HISS run on oxygen vacancy with F added, close to the interface between Al2O3 and In-terminated InP(001), 0.1 Å into the amorphous Al2O3 from interface 1, the upper cation-terminated (001) face of InP against Al2O3 (remark: one site in one model; includes a wider rearrangement of the stack; not checked against measurements) finished: E_pass (vs. F2 molecules, EF at InP midgap, exothermic if negative) = -6.05 eV, passivation ΔE (exothermic negative) for reaction with HF giving off 1/2 H2, Fermi level at gap center of InP = -3.01 eV